Calculated properties

Compound & Symmetry & System & Method & Remark & Energy of formation [eV/atom] & experiment \\
\hline
monoclinic Hf2Zr2S5Se3 & Cm, No. 8 & - & PBE+D3(BJ) & - & -1.55 & - \\
monoclinic Al4N3F3 & C2, No. 5 & - & DFT (r2SCAN) & doubtful: it includes the strain energy of another functional's geometry & -2.20 & - \\
orthorhombic indium monoiodide & Cmcm, No. 63 & - & DFT (r2SCAN) & - & -0.66 & formation enthalpy = -116.4 kJ/mol (298 K) \\
rhombohedral SnPbSi2S6 & R3, No. 146 & - & DFT-PBE & doubtful: it includes the strain energy of another functional's geometry & -0.41 & - \\
Ni3Ru5Ge2Si2 & Pm & - & MACE-MPA-0 (machine-learned potential) & - & -0.30 & - \\
hexagonal indium carbide (InC) & P63/mmc, No. 194 & - & DFT (r2SCAN) & doubtful: it includes the strain energy of another functional's geometry & 1.29 & - \\
rhombohedral Pb3Cd2S3Te2 & R3m, No. 160 & - & DFT-PBEsol & - & -0.42 & - \\
trigonal titanium(IV) oxide & P3121, No. 152 & - & SevenNet-l3i5 (machine-learned potential) & - & -3.01 & TiO2 (rutile, P42/mnm): formation enthalpy = -218 kcal/mol (298 K) \\
orthorhombic intermetallic TiAl2 & Cmcm, No. 63 & - & DFT (LDA) & doubtful: it includes the strain energy of another functional's geometry & -0.36 & - \\
YAlScGaN4 & Cm & - & DFT-PBEsol & - & -1.20 & - \\
monoclinic indium gallium aluminum phosphide (InGa2Al3P6) & Cm, No. 8 & - & PET-OMat-S (machine-learned potential) & - & -0.49 & - \\
monoclinic Ga2Al2N3As & Cm, No. 8 & - & DFT-PBE & - & -0.44 & - \\
Zr4Si5Ge3 & Cm & - & DFT (r2SCAN) & doubtful: it includes the strain energy of another functional's geometry & -0.64 & - \\
In6Te2Se3S & Cm & sheet, 1 layer & PBE+D3(BJ) & - & -0.36 & - \\
cubic SnSi7C8 & F-43m, No. 216 & - & DFT-PBE & - & -0.03 & - \\
rhombohedral intermetallic GaAl & R-3m, No. 166 & - & RPBE & doubtful: it includes the strain energy of another functional's geometry & 0.06 & - \\